Computed values

[PBEsol+D3(BJ)] lithium iodate in P3, trigonal, neutral iodine vacancy defect, 30-site supercell: net μ_spin per cell = 1 μ_B, maximum local spin moment = 0.061 μ_B
[TM] Ga6P2AsSb3 in P3m1, trigonal, neutral gallium vacancy defect (next to 3 As and 1 Sb), 36-site supercell (remark: doubtful: the moment doesn't fit the electron count, so bands are partly filled on this k-mesh): net μ_spin per cell = 0.630 μ_B, maximum local spin moment = 0.072 μ_B
[MS1] Ga4Al3As7 in Imm2, orthorhombic, neutral aluminum self-interstitial, 28-site supercell (remark: doubtful): net μ_spin per cell = 0.375 μ_B, maximum local spin moment = 0.050 μ_B
[r²SCAN] Ga4NP2As in P-4m2, neutral Ga-on-As antisite, 32-atom cell (remark: doubtful: the moment doesn't fit the electron count, so bands are partly filled on this k-mesh): net μ_spin per cell = 0.667 μ_B, maximum local spin moment = 0.093 μ_B
[GGA-PBEsol] nickel orthosilicate spinel, silver incorporated on the nickel sublattice, 1-in-8 replacement (remark: doubtful: the moment doesn't fit the electron count, so bands are partly filled on this k-mesh): net μ_spin per cell = 14.42 μ_B, maximum local spin moment = 1.585 μ_B
[GGA-PBEsol] NiAs-type magnesium telluride, titanium incorporated on the magnesium sublattice, 1-in-36 replacement (remark: doubtful: the moment doesn't fit the electron count, so bands are partly filled on this k-mesh): net μ_spin per cell = 1.53 μ_B, maximum local spin moment = 1.298 μ_B
[PBEsol+SOC] post-perovskite magnesium metagermanate, zinc incorporated on the germanium sublattice, 1-in-6 replacement: net μ_spin per cell = 2 μ_B, maximum local spin moment = 0.260 μ_B, maximum absolute site-resolved orbital moment m_orb = 0.009 μ_B
[GAM] NaMnGe2O6 in C2/c, monoclinic, nitrogen incorporated on the oxygen sublattice (4-fold site), with 4.17% nitrogen: net μ_spin per cell = 15 μ_B, maximum local spin moment = 3.827 μ_B
[optB88-vdW] W3MoS7Se in Pm, monoclinic, neutral tungsten self-interstitial, 24-site supercell (remark: doubtful): net μ_spin per cell = 0.129 μ_B, maximum local spin moment = 0.041 μ_B
[LDA] zircon-type ZrSiO4, tungsten incorporated on the silicon sublattice, 1-in-6 replacement: net μ_spin per cell = 2 μ_B, maximum local spin moment = 1.121 μ_B
[rVV10] In4Se3S in Pmm2, Ge substituting for In (site 4 of 4), 1 in 16 (remark: doubtful: the moment doesn't fit the electron count, so bands are partly filled on this k-mesh): net μ_spin per cell = 0.743 μ_B, maximum local spin moment = 0.081 μ_B
[LDA] rhodium trifluoride in Fd-3m, cubic, oxygen incorporated on the fluorine sublattice, with 8.33% oxygen: net μ_spin per cell = 1 μ_B, maximum local spin moment = 0.271 μ_B
[r²SCAN+rVV10] RbLiCrO4 in P31c, trigonal, neutral rubidium vacancy defect, 42-site supercell: net μ_spin per cell = 1 μ_B, maximum local spin moment = 0.081 μ_B
[GGA-PBEsol] L12 TiPt3 in Pm-3m, cubic, iron incorporated on the platinum sublattice, 1-in-24 replacement (remark: doubtful): net μ_spin per cell = 0.901 μ_B
[vdW-DF-C09] SrLa2P2N6 in P-1, triclinic, neutral nitrogen vacancy defect (site 3 of 3), 33-site supercell: net μ_spin per cell = 0.999 μ_B, maximum local spin moment = 0.263 μ_B
[r²SCAN] Mg2MnO3 in C2/m, Li substituting for Mg, 1 in 8: net μ_spin per cell = 1 μ_B, maximum local spin moment = 4.313 μ_B